Calculations on trigonal In8 S7 Se15 W7 (space group P3, trigonal) with r2SCAN yield a mass per unit volume of 6.15 g/cm3, an E_compound − E_competing phases of 22 meV per atom and an E_coh per atom of 4.31 eV atom⁻¹.
With r2SCAN, we obtain for tetragonal Hg3 Os4 Zr6 (space group I4/mmm, tetragonal) a mass per unit volume of 12.69 g/cm3, an E_compound − E_competing phases of 29 meV per atom, an E_coh per atom of 5.66 eV atom⁻¹ and a density of states at the Fermi energy of 0.56 per eV per atom.
With r2SCAN, we obtain for tetragonal Ga1 Se4 Th1 Tl1 (space group P4/nbm, tetragonal) a mass per unit volume of 6.89 g/cm3, an E_compound − E_competing phases of 101 meV per atom and an E_coh per atom of 4.16 eV atom⁻¹.
With r2SCAN+rVV10, we obtain for tetragonal Ac2 Li1 Na1 O2 Te2 (space group P4/nmm, tetragonal) a mass per unit volume of 6.64 g/cm3, an E_compound − E_competing phases of 21 meV per atom and an E_coh per atom of 5.14 eV atom⁻¹.
Calculations on orthorhombic Al3 F24 Gd1 In11 Na1 (space group Cmmm, orthorhombic) with r2SCAN yield a mass per unit volume of 4.50 g/cm3, an E_compound − E_competing phases of 123 meV per atom and an E_coh per atom of 4.23 eV atom⁻¹.
With r2SCAN, we obtain for rhombohedral Hf7 Ir2 N6 (space group R3̄m, rhombohedral) a mass per unit volume of 14.89 g/cm3, an E_compound − E_competing phases of 149 meV per atom, an E_coh per atom of 7.40 eV atom⁻¹ and a density of states at the Fermi energy of 0.37 per eV per atom.
Calculations on orthorhombic Ba1 Cu1 Ho1 S3 (space group Cmcm, orthorhombic) with HSE06 yield a mass per unit volume of 5.56 g/cm3 and an E_compound − E_competing phases of -67 meV per atom.
Calculations on tetragonal N1 Te1 U1 (space group P4/nmm, tetragonal) with r2SCAN yield a mass per unit volume of 8.92 g/cm3 and an E_coh per atom of 5.50 eV atom⁻¹. In experiments on N1 Te1 U1 (PbFCl type, P4/nmm), the density is 10.24 g/cm³ (measured directly, not X-ray density, direct density measurement).
Calculations on trigonal Bi2 Mg5 Te2 (space group P3̄m1, trigonal) with r2SCAN+rVV10 yield a mass per unit volume of 4.89 g/cm3, an E_compound − E_competing phases of 38 meV per atom and an E_coh per atom of 2.72 eV atom⁻¹.
Calculations on hexagonal N9 Zr8 (space group P6₃/mmc, hexagonal) with r2SCAN yield a mass per unit volume of 6.80 g/cm3, an E_compound − E_competing phases of 106 meV per atom, an E_coh per atom of 7.00 eV atom⁻¹ and a density of states at the Fermi energy of 0.30 per eV per atom.
With r2SCAN+rVV10, we obtain for tetragonal As1 Cl5 Ni2 Sr6 (space group I4/mmm, tetragonal) a mass per unit volume of 3.52 g/cm3, an E_compound − E_competing phases of 364 meV per atom and an E_coh per atom of 3.68 eV atom⁻¹.
With r2SCAN+rVV10, we obtain for monoclinic Cd8 Hg3 Ru1 Se4 Te8 (space group Cm, monoclinic) a mass per unit volume of 6.32 g/cm3, an E_compound − E_competing phases of 150 meV per atom and an E_coh per atom of 2.42 eV atom⁻¹.
Calculations on tetragonal B4 Co4 Y1 (space group P4₂/n, tetragonal) with r2SCAN yield a mass per unit volume of 6.78 g/cm3, an E_compound − E_competing phases of -21 meV per atom, an E_coh per atom of 5.75 eV atom⁻¹ and a density of states at the Fermi energy of 0.29 per eV per atom.
Calculations on cubic magnesium disulfate (space group Pa3̄, cubic) with r2SCAN yield a mass per unit volume of 2.37 g/cm3, an E_compound − E_competing phases of 74 meV per atom and an E_coh per atom of 4.47 eV atom⁻¹.
Calculations on orthorhombic As24 Ga22 Zn1 Zr1 (space group Imm2, orthorhombic) with r2SCAN yield a mass per unit volume of 5.25 g/cm3, an E_compound − E_competing phases of 35 meV per atom and an E_coh per atom of 3.33 eV atom⁻¹.
Calculations on Sc2SiTe (space group R-3m) with r2SCAN yield a mass per unit volume of 4.40 g/cm3, an E_compound − E_competing phases of 45 meV per atom, an E_coh per atom of 4.82 eV atom⁻¹ and a density of states at the Fermi energy of 0.15 per eV per atom.